Calculations on La2Ag3Zn2 [Cmcm] with DFT (r2SCAN) yield an electric field gradient (EFG) Vzz at zinc nuclei of -3.14 ×10²¹ V/m², an EFG asymmetry parameter η at the Zn site of 0.59, a Zn quadrupolar coupling constant CQ (absolute value) of 9.25 MHz and a maximum zinc nuclear quadrupole resonance (NQR) frequency of 2.62 MHz.
With r2SCAN+rVV10, we obtain for MgSnGeCl6 [P4_2nm] an electric field gradient (EFG) Vzz at magnesium nuclei of 0.36 ×10²¹ V/m², an EFG asymmetry parameter η at the Mg site of 0.98, a Mg quadrupolar coupling constant CQ (absolute value) of 1.72 MHz, a maximum magnesium nuclear quadrupole resonance (NQR) frequency of 0.456 MHz, an electric field gradient (EFG) Vzz at tin nuclei of -2.66 ×10²¹ V/m² and an EFG asymmetry parameter η at the Sn site of 0.80.